When Sr$_{6}$MgZn$_{5}$ (#65) is calculated with r²SCAN, the interband ε2 (0.5 eV) is 73, the interband ε2 (0.75 eV) is 44, the interband ε2 (1 eV) is 17, the interband ε2 (1.25 eV) is 9.4, the interband ε2 (1.5 eV) is 9.4 and the interband ε2 (2 eV) is 11.